{"formula": "BaV4O8", "sg": "C2/m", "xc": "r2SCAN+U", "calculated slope of the minimum direct gap vs. ln(V/V_0) [eV]": 1.72, "d ln μ/d ln V of the magnetic moment μ": 0.04, "incompressibility K [GPa]": 76.2}
{"formula": "pyrolusite (manganese dioxide)", "experiment": "bulk modulus = 260 GPa (pyrolusite, isothermal)", "xc": "r2SCAN+U", "calculated slope of the minimum direct gap vs. ln(V/V_0) [eV]": -4.33, "d ln μ/d ln V of the magnetic moment μ": 0.50, "incompressibility K [GPa]": 249}
{"formula": "Al1 La3 O6", "sg": "Cmc21, no. 36", "xc": "r²SCAN", "calculated slope of the minimum direct gap vs. ln(V/V_0) [eV]": -1.51, "incompressibility K [GPa]": 124}
{"formula": "V2O5 (vanadium pentoxide)", "sg": "P21/c, no. 14", "experiment": "V2O5 (Pmmn): bulk modulus = 50 GPa", "xc": "r2SCAN+rVV10", "calculated slope of the minimum direct gap vs. ln(V/V_0) [eV]": -1.00, "incompressibility K [GPa]": 33.1}
{"formula": "C7H9ClN4O4S", "sg": "P-1, no. 2", "xc": "r2SCAN+rVV10", "calculated slope of the minimum direct gap vs. ln(V/V_0) [eV]": -0.91, "incompressibility K [GPa]": 16.1}
{"formula": "LaYO3", "sg": "Ibca", "xc": "r²SCAN", "calculated slope of the minimum direct gap vs. ln(V/V_0) [eV]": -1.58, "incompressibility K [GPa]": 134}
{"formula": "Ge4 O7 Rb2", "sg": "P-3m1, no. 164", "xc": "r²SCAN", "calculated slope of the minimum direct gap vs. ln(V/V_0) [eV]": -3.57, "incompressibility K [GPa]": 48.4}
{"formula": "Ba2 S4 V1", "sg": "P21/m, no. 11", "xc": "r2SCAN+rVV10", "calculated slope of the minimum direct gap vs. ln(V/V_0) [eV]": 2.19, "d ln μ/d ln V of the magnetic moment μ": -0.05, "incompressibility K [GPa]": 29.0}
{"formula": "In4 S9 Sb2", "sg": "P-3c1, no. 165", "xc": "r²SCAN", "calculated slope of the minimum direct gap vs. ln(V/V_0) [eV]": 0.58, "incompressibility K [GPa]": 76.3}
{"formula": "Ba3 Hf2 O7", "sg": "I4/mmm, no. 139", "xc": "r²SCAN", "calculated slope of the minimum direct gap vs. ln(V/V_0) [eV]": -0.47, "incompressibility K [GPa]": 134}
{"formula": "ordered Ba2SiTe2.5Se1.5", "sg": "P1, no. 1", "xc": "r2SCAN+rVV10", "calculated slope of the minimum direct gap vs. ln(V/V_0) [eV]": 1.17, "incompressibility K [GPa]": 29.0}
{"formula": "La5MgRe3O16", "sg": "P-1", "xc": "r²SCAN", "calculated slope of the minimum direct gap vs. ln(V/V_0) [eV]": 1.04, "d ln μ/d ln V of the magnetic moment μ": 0.27, "incompressibility K [GPa]": 147}
{"formula": "Ba1 P1", "sg": "P-62m, no. 189", "xc": "r2SCAN+rVV10", "calculated slope of the minimum direct gap vs. ln(V/V_0) [eV]": 0.76, "incompressibility K [GPa]": 41.2}
{"formula": "Mg2FeTa2O8", "sg": "C2/c", "xc": "r2SCAN+U", "calculated slope of the minimum direct gap vs. ln(V/V_0) [eV]": 4.90, "d ln μ/d ln V of the magnetic moment μ": -0.01, "incompressibility K [GPa]": 142}
{"formula": "C16H10BrNO2", "sg": "P-1, no. 2", "xc": "r2SCAN+rVV10", "calculated slope of the minimum direct gap vs. ln(V/V_0) [eV]": 1.36, "incompressibility K [GPa]": 10.2}
{"formula": "Ca2CrNbO6", "sg": "P21/c", "xc": "r2SCAN+U", "calculated slope of the minimum direct gap vs. ln(V/V_0) [eV]": 0.53, "d ln μ/d ln V of the magnetic moment μ": 0.19, "incompressibility K [GPa]": 182}
{"formula": "Y3Si6N11", "sg": "P4bm", "xc": "r²SCAN", "calculated slope of the minimum direct gap vs. ln(V/V_0) [eV]": -1.71, "incompressibility K [GPa]": 153}
{"formula": "pseudowollastonite-type YSiO2N", "sg": "C2/c, no. 15", "xc": "r²SCAN", "calculated slope of the minimum direct gap vs. ln(V/V_0) [eV]": -0.81, "incompressibility K [GPa]": 116}
{"formula": "O12 Ru2 Y5", "sg": "C2/m, no. 12", "xc": "r²SCAN", "calculated slope of the minimum direct gap vs. ln(V/V_0) [eV]": -0.51, "d ln μ/d ln V of the magnetic moment μ": 0.26, "incompressibility K [GPa]": 172}
{"formula": "N3 Sr2 Ta1", "sg": "C2/c, no. 15", "xc": "r²SCAN", "calculated slope of the minimum direct gap vs. ln(V/V_0) [eV]": 0.86, "incompressibility K [GPa]": 74.7}
{"formula": "La1 Nb7 O19", "sg": "P321, no. 150", "xc": "r²SCAN", "calculated slope of the minimum direct gap vs. ln(V/V_0) [eV]": -4.05, "incompressibility K [GPa]": 178}
{"formula": "Bi2 Ca1 O6 Te1", "sg": "R3, no. 146", "xc": "r²SCAN", "calculated slope of the minimum direct gap vs. ln(V/V_0) [eV]": 3.03, "incompressibility K [GPa]": 30.4}
{"formula": "As1 In2 O5", "sg": "P-1, no. 2", "xc": "r²SCAN", "calculated slope of the minimum direct gap vs. ln(V/V_0) [eV]": -6.78, "incompressibility K [GPa]": 87.7}
{"formula": "BiScO3", "sg": "R3c", "xc": "r²SCAN", "calculated slope of the minimum direct gap vs. ln(V/V_0) [eV]": 2.04, "incompressibility K [GPa]": 80.5}